Simulation summary

According to HSE06 on r2SCAN geometries, an In atom (bonded to 5 O; 2.86 Å from the defect) at an O vacancy (charge +2; the missing O was bonded to 1 In, 1 Ga and 2 Zn; nearest metals Zn at 2.0 Å, Ga at 2.1 Å, Zn at 2.1 Å, In at 2.9 Å and Zn at 3.1 Å) in underdense amorphous InGaZnO4 of density 4.75 g/cm³ (remark: such values missed their lab check, which had only other elements; a learned potential made the glass) has a quadrupole coupling constant C_Q of ¹¹⁵In of -318 MHz.

According to r2SCAN+rVV10, one Bi atom on free-standing graphene with a trivacancy (adatom at its adsorption site, supercell with 69 sheet atoms) has a work function on the side with the atom of 4.34 eV.

At the HSE06-D3(BJ)//r2SCAN+rVV10 with a CCSD(T) cluster correction level, the reaction Si-H* + MoCl5 → Si-Cl* + MoHCl4 on α-cristobalite SiO2(101) with 4.9 Si-H per nm² (1.63 nm² cell) (remark: not checked against measurements) shows a reaction energy before product desorption, relative to the separated reactants of -0.99 eV, a ΔE_rxn (separated reactants → separated products) of -0.50 eV and an energy required to desorb the gaseous product of 0.49 eV.

According to ωB97M(2)//PBE0-D3(BJ), the gas-phase reaction [Ge(NEtMe)2]2 → 2 Ge(NEtMe)2 (remark: not checked against measurements) has an enthalpy change of dissociation at 298 K of 76.9 kJ mol⁻¹.

At the LAK ΔSCF on r2SCAN geometries level, an In atom (with a share of the trapped electrons; neighbours O at 2.23, 2.36 and 2.37 Å; nearest metal Ga at 3.01 Å; 3.85 Å from the defect) at interstitial H (charge -1; as a hydroxyl; nearest metals Ga at 2.4 Å, Ga at 2.5 Å, Ga at 2.5 Å, Ga at 2.7 Å and In at 3.3 Å) in In-Ga-Zn oxide (amorphous, 1:3:2 metal atomic ratio) (remark: not checked against measurements; a learned potential made the glass; it may ionize in a larger cell; metals trap two of the electrons, and in HSE06 such forms are almost never as stable as charge +1; without the cell's charged background, about 0.2 eV higher per unit of positive charge) shows an In 3d core-level binding energy shift relative to the In average in the defect-free film of -0.76 eV.

According to one-shot HSE06 on r2SCAN+rVV10 orbitals and geometries, an unsupported (010) nanosheet comprising 4 cationic layers of orthorhombic Pca21-HfO2 (polar axis along c, clean surfaces) (remark: not checked against measurements; it may have no barrier to the lower form; only metastable; the k-mesh can miss a band edge) has a mean ionization potential (IP) of the top and bottom surfaces of 8.19 eV, an electron affinity averaged over both surfaces of 2.70 eV and a calculated bandgap energy (counting any surface states) of 5.5 eV.

At the transition-state theory on r2SCAN+rVV10 level, the reaction [C2H5O]* + HfCl4 → Cl* + [C2H5O]HfCl3 at a full inhibitor layer of ethanol (bound by EtOH + OH* → C2H5O* + H2O; 5.4 per nm²) on amorphous Al2O3 film surface with an areal OH density of 7.2/nm² (1.11 nm² surface unit cell, gas-phase pressure of 10 Pa) (remark: not checked against measurements; from a constrained structure, not a true saddle; one patch of a glass that a learned potential made; the slab has a lower form; with estimated vibrations) shows an Arrhenius parameter Ea for the rate constant from the adsorbed state at 250 °C of 0.51 eV, a log10 of the prefactor of the reaction from the adsorbed state in s⁻¹ at 250 °C of 13.1, a log10(k/s⁻¹) from the adsorbed state at 250 °C of 8.2 and a log10 of the reaction probability per surface collision at 250 °C of -0.4.

At the r2SCAN meta-GGA level, cleavage through a sheet of interstitial N in the (111) plane of Si [Fd-3m] (1.95 N per nm² or 1 per 4 primitive cells of the plane, neutral cell, cut between atomic planes 2.36 Å apart) (remark: not checked against measurements; may depend on the slab's thickness; less certain, as the guest may lift the face's reconstruction) shows a change in relaxed work of separation per N atom (bulk-to-surface segregation energy, negative if embrittling) of -1.57 eV, a relative shift of the relaxed separation work from the pure-crystal value of -16.2 % and an energy per unit cross-sectional area to cleave into two relaxed surfaces of 2.54 J m⁻².

According to r2SCAN meta-GGA, a dangling bond on nitrogen bridging two silicon atoms, with hydrogen introduced, near the interface of a Si3N4 film on (001)-oriented Si (1.4 Å deep in a-Si3N4, measured from interface 2) (remark: one site in one model; a lower structure may be missing; not checked against measurements) has an energy of passivation with H2 molecules as the source or sink of atoms (EF midway between the Si VBM and CBM, negative if exothermic) of -1.48 eV.

According to optB88-vdW//rev-vdW-DF2, the dissociation of SiIN(C(CH3)(NCH3))(CH3)* into Me-amd* and SiI* on Si-terminated CoSi2(111) (Me-amd: N,N'-dimethylacetamidinate) (remark: not checked against measurements) has a ΔE_rxn (species adsorbed separately) of 0.38 eV.

According to scalar-relativistic LDA, an isolated neutral Ru–Cs atom pair (head-on impact, CM-frame energies, lowest electronic state obtained) (remark: not checked against measurements) has a minimum internuclear distance at a collision energy of 1 eV of 1.903 angstrom, a minimum internuclear distance at a collision energy of 3 eV of 1.830 angstrom, a minimum internuclear distance at a collision energy of 10 eV of 1.676 angstrom, a minimum internuclear distance at a collision energy of 30 eV of 1.477 angstrom, a minimum internuclear distance at a collision energy of 100 eV of 1.217 angstrom and a minimum internuclear distance at a collision energy of 300 eV of 0.974 angstrom.

At the ωB97M-V/SMD//B3LYP-D4 level, the aqueous cleavage of the Ga-O bond of Ga(OH)2(H2O)-OSn(OH)3 (a cluster model of an oxide of In, Ga, Zn or Sn, such as IGZO or ITO) by oxalic acid (3 further explicit waters, etchant at 1 mol/L, a path on which the metal first binds the new group) (remark: this method missed its lab check; includes the metal's uptake of water; the metal may hold too few waters; forms with a further bridge, which can be much lower, were left out) shows a reactant-complex free energy at 25 °C, referenced to the free reactants of -67.5 kJ mol⁻¹, a free energy of the Ga–O bond-forming transition state TS1 relative to the isolated reactants at 25 °C of -62.8 kJ mol⁻¹, a free energy of intermediate 1 (bond not yet cleaved, new ligand other than water bound to the metal) at 25 °C with respect to the separated reactants of -82.7 kJ mol⁻¹, a Gibbs free energy of TS2 (Ga–O bond formation) relative to the separated reactants at 25 °C of -72.1 kJ mol⁻¹, a G(INT2) − G(separated reactants) at 25 °C (bond intact, new non-aqua ligand on the metal) of -134.0 kJ mol⁻¹ and a TS3 free energy vs. free reactants (Ga-O bond rupture, 25 °C) of -72.8 kJ mol⁻¹.